Computed values

[PBE] calcium magnesium hafnium phosphide (CaMgHf₂P₄) [P4/mmm]: lowest optical phonon at the zone centre (negative if imaginary) = 51.40 cm⁻¹
[PBEsol] BC8 carbon: lowest optical phonon at the zone centre (negative if imaginary) = 758.5 cm⁻¹
[SevenNet-0 (machine-learned potential)] Mo₃S₄Se₂, two-dimensional structure, in-plane strain: -1%, biaxial: lowest optical phonon at the zone centre (negative if imaginary) = 73.60 cm⁻¹
[PBEsol] L12 PdCu₃, +2% (001) biaxial strain, out-of-plane dimension fixed: lowest optical phonon at the zone centre (negative if imaginary) = 139.3 cm⁻¹
[MACE-MPA-0 (machine-learned potential)] NbCrMo [P3m1]: lowest optical phonon at the zone centre (negative if imaginary) = 188.2 cm⁻¹
[SevenNet-0 (machine-learned potential)] BaCo2PAs [I4mm]: lowest optical phonon at the zone centre (negative if imaginary) = 73.13 cm⁻¹
[SevenNet-0+D3(BJ) (machine-learned potential)] 1T-SnSe2 [P-3m1], +3% biaxial strain in the (0001) plane, other dimensions held: lowest optical phonon at the zone centre (negative if imaginary) = 113.7 cm⁻¹
[MACE-MPA-0 (machine-learned potential)] Ge2SnN4 [P21/m]: lowest optical phonon at the zone centre (negative if imaginary) = 78.11 cm⁻¹
[GFN1-xTB (tight binding)] fluorite-type cobalt disilicide [Fm-3m], under uniaxial strain of +0.5% in the [111] direction: lowest optical phonon at the zone centre (negative if imaginary) = 304.7 cm⁻¹
[MACE-MPA-0 (machine-learned potential)] LaAlSc2O6 [P-3m1]: lowest optical phonon at the zone centre (negative if imaginary) = -203.3 cm⁻¹
[PBE] inverse perovskite Sc₃InN, -1.5% isotropic strain within the (001) plane: lowest optical phonon at the zone centre (negative if imaginary) = 151.3 cm⁻¹
[PET-OMat-S (machine-learned potential)] Ba2HfVS6 [P-3m1]: lowest optical phonon at the zone centre (negative if imaginary) = -50.16 cm⁻¹
[MACE-MPA-0 (machine-learned potential)] rutile-type iridium oxide, +1.5% (001) biaxial strain, out-of-plane dimension fixed: lowest optical phonon at the zone centre (negative if imaginary) = 144.3 cm⁻¹
[RPBE] zinc blende boron arsenide, -2.4% isotropic strain within the (001) plane: lowest optical phonon at the zone centre (negative if imaginary) = 685.9 cm⁻¹
[SevenNet-l3i5 (machine-learned potential)] scandium indium aluminum oxide (Sc₂InAlO₆) [R3]: lowest optical phonon at the zone centre (negative if imaginary) = 158.8 cm⁻¹
[SevenNet-l3i5 (machine-learned potential)] magnesium cadmium telluride (MgCdTe₂) [R3m], with the lattice vectors of MgZnTe₂: lowest optical phonon at the zone centre (negative if imaginary) = 17.98 cm⁻¹